r2SCAN gives Ba2ZrSe2S2 (Pnma) a net magnetization of 0.00 Bohr magnetons per atom.
r2SCAN predicts that Ca4Bi2O (I-42d) has a net magnetization of 0.00 Bohr magnetons per atom.
HSE06 predicts that Li2GdScNb20O32 (P1) (remark: the magnetic order is undecided) has a net magnetization of 0.12 Bohr magnetons per atom.
r2SCANh gives Mg23SnW8O48 (P1) a net magnetization of 0.00 Bohr magnetons per atom.
r2SCAN predicts that ZnSnGeO5 (Pnnm) has a net magnetization of 0.00 Bohr magnetons per atom.
r2SCAN gives BiInSn2O8 (Immm) a net magnetization of 0.00 Bohr magnetons per atom.
r2SCAN+rVV10 predicts that sodium amidoborane (Pbca) has a net magnetization of 0.00 Bohr magnetons per atom.
r2SCAN predicts that Ni2PtGa (P4/mmm) has a net magnetization of 0.24 Bohr magnetons per atom.
r2SCANh gives pyrochlore Hg2Ta2O7 a net magnetization of 0.00 Bohr magnetons per atom.
r2SCAN gives Hf3SnO2(AsO4)4 (Cm) a net magnetization of 0.00 Bohr magnetons per atom.
r2SCAN gives PtCuAu6 (Fm-3m) a net magnetization of 0.00 Bohr magnetons per atom.
r2SCAN predicts that Si4B4O7N4H2 (P-1) has a net magnetization of 0.00 Bohr magnetons per atom.